| compound | space group | theory | longitudinal wave velocity of the polycrystalline aggregate [km/s] | polycrystalline shear wave velocity [km/s] | θ_D^el [K] |
|---|---|---|---|---|---|
| NbMo₃ | Fm3̄m | PET-OMat-S (machine-learned potential) | 6.044 | 3.088 | 405.9 |
| Sn₇Pb | P4̄3m | DFT (PBEsol) | 3.312 | 1.818 | 183.1 |
| Hf3ZrCN3 | Pm-3m | PET-OMAD-S (machine-learned potential) | 6.190 | 3.640 | 529.5 |
| ordered In₀.₅Al₀.₅GaO₃ | Cm | DFT (PBEsol) | 6.566 | 3.398 | 508.1 |
| Ti2WAl3 | Cmmm | DFT (PBEsol) | 6.052 | 3.303 | 440.8 |
| Ti2NbV2Fe | C2/m | DFT (PBEsol) | 6.286 | 3.057 | 417.9 |
| ordered Sr₀.₂₅Ca₀.₇₅Te₀.₅S₀.₅ | Cmmm | DFT (PBEsol) | 4.703 | 2.765 | 300.1 |
| VZrCrRu | P4mm | DFT (PBEsol) | 5.812 | 2.698 | 371.1 |
| Ca₄RuIrRh₂N₄ | Fmmm | DFT (PBEsol) | 5.607 | 3.087 | 411.6 |
| ordered AlP₀.₂₅As₀.₅Sb₀.₂₅ | Pmm2 | DFT (PBEsol) | 5.769 | 3.236 | 373.6 |
| Y₅ScC₄ | C2/m | DFT (PBEsol) | 4.639 | 2.531 | 312.1 |
| In2Al2PSbAs2 | Pm | DFT (PBEsol) | 4.700 | 2.578 | 288.3 |
| HfTiNi4 | F-43m | PET-OMat-S (machine-learned potential) | 5.339 | 2.737 | 387.3 |
| inverse perovskite La₃InO | - | SevenNet-l3i5 (machine-learned potential) | 3.583 | 1.613 | 181.0 |
| Ti₂Al₂CN | Imm2 | DFT (PBEsol) | 8.457 | 4.853 | 700.6 |
| TiNb₂Al₉ | P3̄m1 | DFT (PBEsol) | 7.210 | 4.130 | 547.5 |
| MgRuPtAl | F4̄3m | PET-OMat-S (machine-learned potential) | 5.329 | 3.027 | 411.1 |
| TaIrSn | F-43m | PET-OMat-S (machine-learned potential) | 4.546 | 2.253 | 276.7 |
| K2BiIO6 | Fm-3m | MACE-MPA-0 (machine-learned potential) | 5.513 | 3.066 | 408.7 |
| W₂Al₂S₃O₅ | P1 | DFT (PBEsol) | 5.885 | 3.149 | 444.7 |
| Sr₂HfZr₂O₈ | C2/m | DFT (PBEsol) | 5.655 | 2.945 | 397.4 |
| Na₂LiAc₃Sb₃H₃ | R32 | DFT (PBEsol) | 3.771 | 2.216 | 261.3 |
| Ti₃GaN₄ | Pm3̄m | DFT (PBEsol) | 8.751 | 4.852 | 761.1 |
| ordered In₀.₄Al₀.₆As₀.₆P₀.₄ | Imm2 | DFT (PBEsol) | 5.322 | 2.930 | 337.9 |